Computed values

## Ni$_2$Cu$_3$ (I4/mmm), +3% axial strain along [110] at fixed cross-section
GGA-PBEsol results
strain energy E$_s$: 6.781 meV atom⁻¹
stress along the uniaxial loading direction (positive for tension): 6.739 GPa

## magnesium orthogermanate (P-3m1), (0001)-plane biaxial strain: +1%, cell clamped out of plane
MACE-MPA-0 (machine-learned potential) results
strain energy E$_s$: 1.587 meV atom⁻¹
mean biaxial stress (tension positive): 2.184 GPa

## ordered Si$_{0.5}$Ge$_{0.5}$ (P3m1), -1.5% [1-100] uniaxial strain
PET-OMAD-S (machine-learned potential) results
strain energy E$_s$: 1.704 meV atom⁻¹
stress along the uniaxial loading direction (positive for tension): -1.762 GPa

## ordered W$_{0.875}$Mo$_{0.125}$ (P-4m2), -1.5% [110] uniaxial strain
PET-OMat-S (machine-learned potential) results
strain energy E$_s$: 3.281 meV atom⁻¹
stress along the uniaxial loading direction (positive for tension): -4.335 GPa

## ordered Ga$_{0.75}$Al$_{0.25}$P (Amm2), under biaxial strain of +0.75% in the (001) plane
GFN1-xTB (tight binding) results
strain energy E$_s$: 0.799 meV atom⁻¹
mean biaxial stress (tension positive): 0.766 GPa

## ordered InP$_{0.5}$As$_{0.5}$ (P-4m2), [001]–[100] shear strain: +6.75%
r²SCAN results
strain energy E$_s$: 16.18 meV atom⁻¹
stress in shear: 2.830 GPa

## rhombohedral germanium(II) telluride, under biaxial strain of +1% in the (0001) plane
LDA results
strain energy E$_s$: 1.603 meV atom⁻¹
mean biaxial stress (tension positive): 1.018 GPa

## cubic Laves phase YRh$_2$, under biaxial strain of -0.75% in the (001) plane
CHGNet 0.3.0 (machine-learned potential) results
strain energy E$_s$: 0.946 meV atom⁻¹
mean biaxial stress (tension positive): -1.120 GPa